[r2SCAN+rVV10] Ba3Sr3Sb2N2 in P63/mmc: bulk elastic modulus = 41 GPa
[r²SCAN] SrGa(BO3)F2(0001) surface in P-62c, hexagonal: γ_surf = 0.7 J m-2
[HSE] CsLaTe2 in R-3m: theoretical minimum direct band gap = 2.73 eV
[HSE] GaSbS4 in P2/m, monoclinic: theoretical minimum direct band gap = 1.49 eV
[G0W0 with spin-orbit coupling] LiSrBi in Pnma, orthorhombic: theoretical E_g = 1.0 eV
[r2SCAN+U] MnCr(PO4)2 in P21/m: bulk elastic modulus = 75 GPa
[r²SCAN] NiTaO4(1 0 -1) surface in P2/c, monoclinic: γ_surf = 1.4 J m-2
[r2SCAN+U] SrSCl in C2/m: crystallographic density D_x = 2.72 g cm⁻³, signed distance to the hull of all other phases (positive above) = 107 meV per atom